Computed values

Formula  Symmetry  Method  Remark  Result
KNa2TaS4  Pmn21, No. 31  r2SCAN+rVV10  -  cohesive energy with SOC 4.27 eV atom⁻¹
ZrAuZn2  Cmcm, No. 63  r2SCAN meta-GGA  -  calculated Eg^SOC 0.00 eV
Rb3Sc3ZrSe8  R-3m, No. 166  r2SCAN+rVV10  -  Rb 4p PDOS per atom integrated over occupied states 6.0; occupied Rb 4p band center relative to the valence band maximum -11.01 eV; Sc 3d PDOS per atom integrated over occupied states 1.6; Zr 4d PDOS per atom integrated over occupied states 2.6; Se 4p PDOS per atom integrated over occupied states 4.9; occupied Se 4p band center relative to the valence band maximum -2.08 eV
MnCoPt2  P4/mmm  r2SCAN meta-GGA  -  magnitude of the spin contribution to the manganese magnetic moment in the presence of SOC 3.93 μ_B; magnitude of the spin contribution to the cobalt magnetic moment in the presence of SOC 2.16 μ_B
Cs3TiTe3  C2/m  r2SCAN+rVV10  -  V/N 44.6 A^3/atom
Pt9GaAl2  P4/mmm, No. 123  r2SCAN meta-GGA  -  G-modulus 93.8 GPa; E 250 GPa; lateral contraction ratio ν 0.33; crystal density 17.6 g/cm^3; bulk modulus 245 GPa; universal anisotropic index 0.24
LaNiAuGa2  P4/nmm, No. 129  r2SCAN meta-GGA  -  absorptive part of the interband relative permittivity at 0.5 eV 93; absorptive part of the interband relative permittivity at 0.75 eV 48; absorptive part of the interband relative permittivity at 1 eV 34; absorptive part of the interband relative permittivity at 1.25 eV 24; absorptive part of the interband relative permittivity at 1.5 eV 19; absorptive part of the interband relative permittivity at 2 eV 16
La4Sb2N  I4/mmm  r2SCAN+rVV10  -  Drude plasma energy ħΩ_p 2.82 eV; square root of the mean-square Fermi velocity 3.82 ×10⁵ m/s; ρ0λ product 25.9 ×10⁻¹⁶ Ω m²; ωp,min 2.33 eV; maximum plasma frequency 3.04 eV; resistivity–mean free path product along the best axis 23.2 ×10⁻¹⁶ Ω m²
La2Nb3O8S2  Pnnm, No. 58  r2SCAN meta-GGA  -  E_hull 0.0 meV/atom; atomization energy per atom 6.72 eV atom⁻¹; crystal density 5.54 g/cm^3
TmTcF7  P21, No. 4  r2SCAN meta-GGA  4f levels left out  E_hull 0.0 meV/atom; crystal density 5.26 g/cm^3; total mag. moment w/o 4f contribution 0.00 μB per formula unit
BaCdGaF7  C2/c, No. 15  r2SCAN meta-GGA  -  valence-band separation Ev1 − Ev2 0.00 eV
CsV4Se8O24Cl  I4  r2SCAN+SOC  -  magnetic polarization J (spin only) 0.08 T
RhPd14Sn  Amm2, No. 38  r2SCAN meta-GGA  -  Js 0.23 T; spin polarisation at the Fermi level -54 %
Ni14CuAl  Amm2, No. 38  r2SCAN meta-GGA  -  mean Ni Bader volume 11.1 Å^3; mean Cu Bader volume 11.4 Å^3; mean Al Bader volume 4.9 Å^3
Rb2SrPu3O12  P-1, No. 2  r2SCAN meta-GGA  -  E_hull 18 meV/atom; atomization energy per atom 5.21 eV atom⁻¹; crystal density 6.48 g/cm^3; E_form (SOC) -2.680 eV atom⁻¹
NbIr3Ga2  P4/mmm, No. 123  r2SCAN meta-GGA  -  Drude plasma energy ħΩ_p 6.02 eV; square root of the mean-square Fermi velocity 8.55 ×10⁵ m/s; ρ0λ product 12.0 ×10⁻¹⁶ Ω m²; ωp,min 5.86 eV; maximum plasma frequency 6.10 eV; resistivity–mean free path product along the best axis 11.1 ×10⁻¹⁶ Ω m²